{"formula": "Ni3Mn", "sg": "R-3m", "case": "(0001) facet, 10.1 Å film", "xc": "GGA-PBEsol", "net spin moment [μB per atom]": 1.22}
{"formula": "ZrMgK2S4", "sg": "P2/m", "xc": "PET-MAD-S 1.6 (machine-learned potential)", "average volume per atom [Å3/atom]": 23.0}
{"formula": "InNi2Y", "sg": "P6_3/mmc", "case": "neutral vacant nickel site (VNi), 32-atom cell, from the pure elements", "xc": "N12", "remark": "doubtful: it includes the strain energy of another functional's geometry", "E_f [eV]": 0.95}
{"formula": "Al2Ga4BP7", "sg": "R3m", "case": "neutral vacant gallium site (VGa) (site 3 of 4), 56-atom cell", "xc": "r²SCAN", "mean outward relaxation of the nearest neighbours around the defect [Å]": -0.075, "largest atomic shift in the host crystal [Å]": 0.108}